Simulation summary

## [Rh(H2O)6]^3+ + C3H2O4^2- = [Rh(C3H2O4)(H2O)4]^+ + 2 H2O (aqueous), ligand, in any protonation state: malonate
DLPNO-CCSD(T)/CBS//B3LYP-D4 plus ωB97M-V/SMD solvation with no outer waters results
remark: the same calculation in ωB97M-V/SMD missed its lab check; the method's mean absolute error on like measurements is 9.5 log units
log10 of the binding constant at 25 °C: 32.9

## clean (10-10) facet of GaN, ordered monolayer of the phosphonic acid C12H11O3P (R-PO(OH)2 → RPO3H* + H*, R = biphenyl-4-yl, H* on a surface anion), molecular coverage 2.43 nm⁻², 2 per periodic cell
r2SCAN+rVV10 on rev-vdW-DF2 geometries results
remark: not checked against measurements; protons moved, so the layer isn't quite the equation's product
reaction energy per molecule (from the uncoated surface and the gas, negative if favourable): -5.96 eV

## 4H-SiC(0001) fully OH-covered, one OH per top Si atom, reaction O-H* + TiCl4 → O-TiCl3* + HCl (first ligand exchange), computational cell spanning 0.98 nm^2
HSE06-D3(BJ)//r2SCAN+rVV10 results
remark: not checked against measurements; on the hexagonally stacked one of this polytype's two terraces
adsorption energy before reaction (negative if bound): -0.52 eV
reaction energy (from the separated reactants to the separated products): -0.43 eV
reaction energy (from the separated reactants to the separated products, at the best site found): -0.65 eV
reaction energy (from the separated reactants to the adsorbed products, before desorption): -0.78 eV
desorption energy of the gaseous product: 0.35 eV

## silicon vacancy close to the Si(111)/SiO2 interface, Δz = 1.9 Å into Si from interface 1, site with coordination 4 (all Si)
HSE results
remark: one site in one model; a nearby site is lower; a lower state of another sort isn't counted; this method missed its lab check
vertical level above valence band of Si (charge +1 to 0): 0.57 eV
relaxation energy after the vertical transition (charge +1 to 0): 0.40 eV
mass-weighted displacement ΔQ between the charge states (+1/0): 5.9 amu^½ Å

## gas-phase formation of WO2(CH3S)Cl and HCl from WO2Cl2 and CH3SH by protonolysis
ωB97X-D3(BJ) results
W-S distance (new bond in the first product): 2.29 Å
W-S Mayer bond order (new bond in the first product): 1.22
Hirshfeld charge on the W in the first product: 0.71 e
H-Cl distance (new bond in the second product): 1.28 Å
H-Cl Mayer bond order (new bond in the second product): 0.99

## zincblende ZnO with 8.33% of the anion sites occupied by Se, unstrained Zn48O44Se4 supercell
DFT-LDA results
remark: not checked against measurements
energy relative to the wurtzite phase: 17.1 meV per formula unit

## the aqueous cleavage of the Ge-Ge bond of Ge(OH)2F-GeH3 (a cluster model of germanium) by OH⁻, 3 further explicit waters, etchant at 1 mol/L, associative path
ωB97M-V/C-PCM//B3LYP-D4 results
remark: this method missed its lab check; the change with temperature is unreliable; ωB97M-V's barriers for Ge and SiGe are far above those from measured etch rates
log10 of the Eyring rate per bond in s⁻¹ (80 °C, 1 mol/L of etchant): -0.1

## atom of nitrogen adsorbed on SH- and H-functionalized Ge(100)-2×1 (one of each on every dimer, SH groups aligned on the same side of the row), coverage of 0.78 nm⁻²
ωB97M-V//r2SCAN+rVV10 results
remark: not checked against measurements; at best metastable, as a reacted form is lower in r2SCAN+rVV10; a bond of the surface opens
adsorption energy (negative if bound): -3.13 eV
adsorption energy (against half a free N2 molecule): 1.87 eV

## Cu [Fm-3m, no. 225], Ni_Cu + H_i defect complex, supercell of 108 sites, pair distance 1.55 Å, 3 shared host neighbours, H with 3 neighbouring Cu
r²SCAN results
change in the relaxation volume on pairing: 1.2 Å³
largest displacement of a host atom: 0.08 Å
Bader charge of Ni: 0.00 e
shortest Ni-Cu distance: 2.46 Å
displacement of Ni off the lattice site: 0.09 Å
Bader charge of H: -0.27 e

## β-Si3N4, potassium at the silicon position (K_Si)
HSE results
remark: the host's gap may be too narrow
transition level above valence band (+1/0): 0.67 eV
transition level below conduction band (+1/0): 5.10 eV
transition level above valence band (0/-1): 1.22 eV
transition level below conduction band (0/-1): 4.55 eV
transition level above valence band (-1/-2): 1.67 eV
transition level below conduction band (-1/-2): 4.09 eV

## bimolecular gas-phase O-transfer step from Pt(CH2CHCH2)2 + N2O to PtO(CH2CHCH2)2 + N2
transition-state theory with Eckart tunneling on r2SCAN-D4//ωB97X-D3(BJ) results
remark: the same calculation in ωB97M-V missed its lab check on rates; a far lower saddle may exist
log10 of the rate constant in cm³ molecule⁻¹ s⁻¹ (100 °C, high-pressure limit): -38.1
log10 of the rate constant in cm³ molecule⁻¹ s⁻¹ (200 °C, high-pressure limit): -32.6
log10 of the rate constant in cm³ molecule⁻¹ s⁻¹ (300 °C, high-pressure limit): -29.0
log10 of the rate constant in cm³ molecule⁻¹ s⁻¹ (400 °C, high-pressure limit): -26.4

## protolysis MoO2I2 + HN(CH3)2 → MoO2(N(CH3)2)I + HI (gas phase)
PW6B95-D3(BJ)//ωB97X-D3(BJ) results
remark: the same calculation in ωB97M-V missed its lab check on activation energies
activation enthalpy at 298 K (from separated reactants, singlet path): 36.0 kJ/mol

## gaseous IrCp(CO)(NCMe)⁺, doublet, rearranged, cation of: (acetonitrile)(carbonyl)(cyclopentadienyl)iridium
ωB97X-D3(BJ) results
Hirshfeld charge on the Ir atom: 0.21 e
Hirshfeld spin population on the Ir atom: 0.54

## wurtzite AlN [P63mc], Ge on Al's site next to Mg on Al's site, charge +1, spin 1/2, about Cs symmetry, nucleus: N with 4 Al at 1.88 to 1.90 Å, 2.9 Å from the atom with the most spin
HSE results
principal ¹⁴N hyperfine value (smallest in size): -0.90 MHz
principal ¹⁴N hyperfine value (middle in size): -0.94 MHz
principal ¹⁴N hyperfine value (largest in size): 9.21 MHz
core-polarization part of the isotropic ¹⁴N hyperfine coupling: -3.27 MHz

## monoclinic ZrO2 [P2_1/c, no. 14], iridium at the zirconium position (Ir_Zr), charge +1, spin 1, about C1 symmetry, nucleus: Zr with 7 O at 2.02 to 2.37 Å, 3.43 Å from the atom with the most spin
HSE results
remark: hardly checked against measurements for such a metal; the ground state is unsure; the isotropic part is numerically unsure by about 3 MHz; the isotropic part lacks core polarization
isotropic ⁹¹Zr hyperfine coupling a: -4.99 MHz

## reaction Ni(iPr-amd)* → Ni* + iPr-amd* on Al-terminated NiAl(100), iPr-amd: N,N'-diisopropylacetamidinate
RPBE//rev-vdW-DF2 results
remark: this method puts whole depositions too far uphill
reaction energy (each species adsorbed separately): -0.85 eV

## bare Au(111) substrate, ordered monolayer of the amine C10H6F17N (R-NH2 → RNH2*, R = 1H,1H,2H,2H-perfluorodecyl)
r2SCAN+rVV10 on rev-vdW-DF2 geometries results
remark: not checked against measurements; without the herringbone reconstruction; a small difference, which magnifies errors
reaction energy per added molecule (on going from 2.29 to 2.75 per nm², negative if favourable): -1.7 eV
reaction energy per added molecule (on going from 2.75 to 3.43 per nm², negative if favourable): -1.4 eV

## β-Ga2O3 [C2/m, no. 12], complex formed by calcium at the gallium position and a vacancy on the gallium sublattice (Ca_Ga–V_Ga), on Ga bonded to 4 O at 1.84 Å on average and Ga bonded to 6 O at 2.00 Å on average, magnetization 1 μB per cell at charge +1 and 2 μB per cell at charge 0
HSE06 + one-dimensional multiphonon theory results
remark: the same atoms are lower as another defect; the spin is unsure; may be a broken-symmetry spin state; the host also self-traps holes; such values missed their lab check badly, and real capture can be far faster
direct multiphonon capture cross-section at 300 K (hole capture at charge 0): 1.2e-15 cm²
direct multiphonon capture cross-section at 150 K (hole capture at charge 0): 1.9e-15 cm²
direct multiphonon capture cross-section at 450 K (hole capture at charge 0): 8.4e-16 cm²
direct multiphonon capture coefficient at 300 K (hole capture at charge 0): 7.1e-09 cm³/s
activation energy of the capture cross-section near 300 K (hole capture at charge 0): -0.02 eV

## gas-phase protolysis TaH3Cp2 + PH3 → TaH2(PH2)Cp2 + H2
r2SCAN-D4//ωB97X-D3(BJ) results
remark: the same calculation in ωB97M-V missed its lab check on transition metals' reaction enthalpies
reaction enthalpy at 298 K: -20.3 kJ/mol

## Sc-doped Σ19 (116)[1-10] symmetric tilt grain boundary of bcc Mo, segregant areal density 1.63 nm^-2
RPBE results
remark: the same calculation in r2SCAN missed its lab check
segregation energy from its most stable site in bulk Mo (negative if bound) (most stable site): -1.27 eV

## gaseous TeMe(SiH3), name: methyl(silyl)tellurium
binary-encounter-Bethe (BEB) theory on G0W0 levels//ωB97X-D3(BJ) results
remark: not checked against measurements
total electron-impact ionization cross section at 70 eV: 13.6 Å²
total electron-impact ionization cross section at 100 eV: 12.5 Å²
total electron-impact ionization cross section at 200 eV: 9.15 Å²
total electron-impact ionization cross section at 500 eV: 5.04 Å²
total electron-impact ionization cross section at 1000 eV: 2.97 Å²

## the reaction SiHCl3* → SiHCl2* + Cl* on Si-terminated tetragonal MoSi2(112) precovered with 6.5 Br per nm², 1.24 nm² cell
rev-vdW-DF2 results
remark: the layer has a lower arrangement that the search missed; the barrier may be too high, as the path starts above the reactants' lowest state; the surface itself rearranges; counts from the reactant's rearranged layer; the top may be too high, as its layer is in a higher form than the reactant's
Si-Cl distance in the transition state (breaking bond): 2.35 Å
magnitude of the transition state's imaginary frequency (rigid slab): 70 cm-1
net Bader charge on the adsorbate in the transition state: -0.39 e
zero-point correction to the forward barrier: -0.03 eV

## InAl3P4 [P-43m, no. 215], platinum interstitial defect (Pt_i), alloy with an ordered atomic arrangement
r²SCAN results
distance from the Pt atom to its nearest neighbour, P (charge +2): 2.15 Å
distance from the Pt atom to its nearest neighbour, P (charge +1): 2.22 Å
distance from the Pt atom to its nearest neighbour, P (charge 0): 2.31 Å

## NbSi2 [P6_222, no. 180], In dissolved, element-rich limits at μ_i = μ_i(pure element) or where a vacancy formation energy reaches zero, other compounds neglected
optB86b-vdW on r2SCAN geometries results
remark: the same calculation in r2SCAN missed its lab check
equilibrium activation energy of diffusion by Si vacancies, from its most stable site (Nb-rich): 2.28 eV
equilibrium activation energy of diffusion by Si vacancies, from its most stable site (Si-rich): 3.08 eV

## 1T-HfS2 [P-3m1, no. 164], cobalt at the hafnium position (Co_Hf), chemical potentials referenced to the elemental phases
r2SCAN+rVV10 with HSE06 band edges results
remark: not checked against measurements
formation energy with Fermi level in mid gap: 5.22 eV
most stable charge with Fermi level in mid gap: -1 e

## gas-phase silylation Hf(N(CH3)2)3Cp + SiH4 → Hf(N(CH3)2)2(SiH3)Cp + HN(CH3)2
PW6B95-D3(BJ)//ωB97X-D3(BJ) results
remark: not checked against measurements
reaction enthalpy at 298 K: 67.7 kJ/mol

## H-capped Si0.5Ge0.5(100)-(2×1) surface (one H per dimer atom) to which 3.3 O per nm² have been added, recoil ejection of O from the surface, momentum imparted along the outward normal to O lying 1.36 Å below the uppermost atom and held to the surface by 2 O-Si bonds, 1.22 nm² surface cell at 0 K
RPBE on r2SCAN geometries results
remark: not checked against measurements
frozen-atom removal energy (to take neutral O far away with every atom frozen): 7.97 eV

## TiAl3 [I4/mmm], Ar trapped at a vacancy of Ti, Ar next to 12 Al
r2SCAN+rVV10 on rescaled r2SCAN geometries results
remark: not checked against measurements; the lowest interstitial has a host atom off its site, which may take a high barrier to reach; in the undisturbed crystal it would dissolve less, bind to vacancies much more strongly and perhaps move faster
binding energy of interstitial Ar to the vacancy (positive if they attract, without zero-point energy): 3.45 eV
binding energy of interstitial Ar to the vacancy (positive if they attract, with zero-point energy from r2SCAN): 3.44 eV

## CoSi [P2_13, no. 198], diffusion of interstitial iodine, host Si pushed off its site and replaced by I in the relaxed initial state
r²SCAN results
remark: not checked against measurements; the small cell strains the interstitial, raising its energy; the small cell strains the saddle, raising its energy
migration barrier for diffusion in three dimensions (without zero-point energy): 2.69 eV
migration barrier for diffusion in three dimensions (with zero-point energy): 2.69 eV

## α-AlF3, (11-20) surface, reaction Al* + 3 F* + SiI4(g) → Al vacancy + AlF2I(g) + SiFI3(g) at a top Al atom (originally bonded to 5 F), in-plane supercell area: 1.39 nm2
r2SCAN+rVV10 results
remark: this method missed its lab check on which materials etch
overall reaction energy per atom removed: 4.03 eV

## rock-salt MgO with 2 B for Mg and 2 N for O in 16 formula units, lowest arrangement found, stress-free, space group Cc
DD-PBE0 on r2SCAN+rVV10 geometries results
remark: not checked against measurements; the rock-salt cell is probably only metastable
computed band gap: 6.9 eV

## amorphous SiO2 with 4.1 F per nm², etch step (*O)SiF3 + NF3(g) → *ONF2 + SiF4(g) (NF3 breaking the last Si-O back bond; once the site has reacted with 1 HF), at the Si that starts bonded to F at 1.56, F at 1.57, F at 1.57 and O at 1.61 Å, whose 1.61 Å bond breaks, 1.45 nm² cell
transition-state theory on HSE06-D3(BJ)//r2SCAN+rVV10 results
remark: r2SCAN+rVV10 missed its lab check on barriers; a lower path may exist; one patch of a glass that a learned potential made; one site of one small amorphous model; the surface is metastable, as it has a lower form
log10 of the rate of crossing the barrier in s⁻¹ (from the gas at 1 Torr, per free site, 25 °C): -38.9
log10 of the rate of crossing the barrier in s⁻¹ (from the gas at 1 Torr, per free site, 250 °C): -21.5
log10 of the rate of crossing the barrier in s⁻¹ (from the gas at 1 Torr, per free site, 600 °C): -12.1
log10 of the rate constant of crossing the barrier in s⁻¹ (from the adsorbed state, 25 °C): -30.1